DFT results

| crystal | system | theory | remark | result |
|---|---|---|---|---|
| pristine Ru(0001) | band of the symmetric N-C stretch of CH3 bonded to N (one mode per cell) at the reacting site before the step SiMe3* → SiMe2* + Me* (earlier: SiMe3(NMe2) dissociates at its bond to NMe2), in-plane cell area of 1.0 nm² | rev-vdW-DF2 | not checked against measurements | integrated IR absorption intensity per cell, polarised along the surface normal 3.9 km/mol |
| p(2×2) buckled-dimer reconstruction of clean Ge(100) | band of the symmetric C-H stretch of CH3 bonded to Si (3 modes per cell) at the reacting site after the step SiMe3(NMe2) → SiMe3* + NMe2*, in-plane cell area of 1.3 nm² | DFT (PBEsol) | not checked against measurements; the product may have lower forms; rough, from few k-points | absolute IR intensity A per cell (E ∥ surface, both directions summed) 23 km/mol |
| α-cristobalite SiO$_2$(101) surface with 4.9 single silanol groups per nm² | band of the bend of OH bonded to Hf and O (the higher in wavenumber of 2 such; one mode per cell) at the reacting site after the step O-HfCl3* + H2O2 → O-HfCl2(OOH)* + HCl (earlier: HfCl4 binds at O-H and loses Cl as HCl), in-plane cell area of 1.6 nm² | HSE06-D3(BJ) | not checked against measurements; the product may have lower forms | integrated IR absorption intensity per cell, polarised along the surface normal 18 km/mol |
| (0001)-oriented hexagonal La$_2$O$_3$ with a hydroxylated surface (OH coverage: 10.0 nm⁻²) | band of the bend of OH bonded to Hf and two La (the highest in wavenumber of 3 such; one mode per cell) at the reacting site before the step O-H* + O-HfCl3* → (O)2HfCl2* + HCl (earlier: HfCl4 binds at O-H and loses Cl as HCl), in-plane cell area of 1.2 nm² | DFT (PBEsol) | not checked against measurements; one of several forms of this termination; rough, from few k-points | absolute IR intensity A per cell (E ∥ surface, both directions summed) 250 km/mol |
| hydroxylated (111) surface of bixbyite In$_2$O$_3$ with a bridging OH density of 3.4 nm⁻² | band of the bend of OH bonded to two In (one mode per cell) at the reacting site before the step O-H* + HfCl4 → O-HfCl3* + HCl, in-plane cell area of 1.8 nm² | DFT (PBEsol) | not checked against measurements | integrated IR absorption intensity per cell, polarised along the surface normal 0.2 km/mol |
| Si$_{0.5}$Ge$_{0.5}$(100) with OH on the Si atom and H on the Ge atom of every dimer, alternating sides along the row | band of the bend of GeH bonded to Ge and two Si (2 modes per cell) at the reacting site after the step O-H* + Hf(NMe2)4 → O-Hf(NMe2)3* + HNMe2, in-plane cell area of 1.2 nm² | rev-vdW-DF2 | not checked against measurements; one random arrangement of the alloy; the product may have lower forms | integrated IR absorption intensity per cell, polarised along the surface normal 1.0 km/mol |
| pristine Cu(110) | band of the antisymmetric deformation of CH3 bonded to N (4 modes per cell) at the reacting site after the step SiMe3(NMe2) → SiMe3* + NMe2*, in-plane cell area of 1.1 nm² | DFT (PBEsol) | not checked against measurements; the product may have lower forms | integrated IR absorption intensity per cell, polarised along the surface normal 3.2 km/mol |
| (2×1)-reconstructed Si(100) surface with each dimer capped by one NH$_2$ and one H and all NH$_2$ on the same side of the row | band of the antisymmetric C-H stretch of CH3 bonded to C (6 modes per cell) at the reacting site after the step N-H* + Hf(NEtMe)4 → N-Hf(NEtMe)3* + HNEtMe, in-plane cell area of 1.2 nm² | DFT (PBEsol) | not checked against measurements; the product may have lower forms; rough, from few k-points | absolute IR intensity A per cell (E ∥ surface, both directions summed) 140 km/mol |
| hydroxylated (001) face of monoclinic-phase HfO$_2$ with bridge-bonded OH at an areal density of 7.6 nm⁻² | band of the bend of OH bonded to two Hf (the highest in wavenumber of 4 such; one mode per cell) at the reacting site after the step O-H* + HfCl4 → O-HfCl3* + HCl, in-plane cell area of 1.1 nm² | rev-vdW-DF2 | not checked against measurements; the product may have lower forms | integrated IR absorption intensity per cell, polarised along the surface normal 0.1 km/mol |
| amorphous InGaZnO$_4$ surface model (OH coverage = 6.9 nm⁻²) | band of the bend of OH bonded to two Zn (mixed with the bend of OH bonded to Ga and In; the lower in wavenumber of 2 such; one mode per cell) at the reacting site after the step O-SiH3* + H2O → O-SiH2(OH)* + H2 (earlier: SiH3(NiPr2) binds at O-H and loses NiPr2 as HNiPr2), in-plane cell area of 1.2 nm² | r2SCAN+rVV10 | not checked against measurements; one small patch, and a learned potential made the glass; the product may have lower forms | integrated IR absorption intensity per cell, polarised along the surface normal 8.3 km/mol |
| (0001) face of beta-Si$_3$N$_4$ carrying 6.0 NH$_2$ sites and 6.0 NH sites per nm² | band of the N-C stretch of CH2 bonded to C and N (mixed with the C-C stretch of CH3 bonded to C; rock of CH3 bonded to C; the lower in wavenumber of 2 such; one mode per cell) at the reacting site before the step N-Hf(NH2)(NEtMe)2* + NH3 → N-Hf(NH2)2(NEtMe)* + HNEtMe (earlier: Hf(NEtMe)4 binds at N-H and loses NEtMe as HNEtMe, then NH3 replaces the grafted group's NEtMe with NH2, releasing HNEtMe), in-plane cell area of 1.5 nm² | rev-vdW-DF2 | not checked against measurements | integrated IR absorption intensity per cell, polarised along the surface normal 0.0 km/mol |
| GaAs(110) with OH and H coadsorbed one per site on all first-layer Ga and As atoms respectively | band of the Si-O stretch of O bonded to Ga and Si (mixed with the Ga-O stretch of O bonded to Ga and Si; one mode per cell) at the reacting site after the step O-H* + SiMe3(NMe2) → O-SiMe3* + HNMe2, in-plane cell area of 1.4 nm² | DFT (PBEsol) | not checked against measurements; the product may have lower forms; rough, from few k-points | absolute IR intensity A per cell (E ∥ surface, both directions summed) 51 km/mol |
| GaN(10$\bar{1}$0) with NH$_2$ and H coadsorbed one per site on all first-layer Ga and N atoms respectively | band of the bend of NH bonded to three Ga (2 modes per cell) at the reacting site after the step N-H* + HfCl4 → N-HfCl3* + HCl, in-plane cell area of 1.0 nm² | rev-vdW-DF2 | not checked against measurements; the product may have lower forms | integrated IR absorption intensity per cell, polarised along the surface normal 7.9 km/mol |
| pristine W(110) | band of the bend of CH bonded to two C and two W (mixed with the C-C stretch of CH bonded to two C and W; one mode per cell) at the reacting site after the step aniline → NHPh* + H* (aniline dissociates at a bond to H), in-plane cell area of 1.1 nm² | rev-vdW-DF2 | not checked against measurements; the product may have lower forms | integrated IR absorption intensity per cell, polarised along the surface normal 5.6 km/mol |
| TiN(111), with a full layer of O in the places of the next N, and H on one O in three | band of the bend of OH bonded to three Ti (2 modes per cell) at the reacting site before the step O-H* + SiMe3(NMe2) → O-SiMe3* + HNMe2, 0.9 nm² cell | r2SCAN+rVV10 | not checked against measurements; an idealized termination | integrated IR absorption intensity per cell, polarised along the surface normal 0.0 km/mol |
| bare Mo(110) | band of the skeletal bend at Ru bonded to six C and three Mo (one mode per cell) at the reacting site after the step Ru(dmbd)(CO)3 → Ru(dmbd)(CO)2* + CO* (dmbd = 2,3-dimethylbutadiene), 1.1 nm² cell | r2SCAN+rVV10 | not checked against measurements; the product may have lower forms | integrated IR absorption intensity per cell, polarised along the surface normal 0.2 km/mol |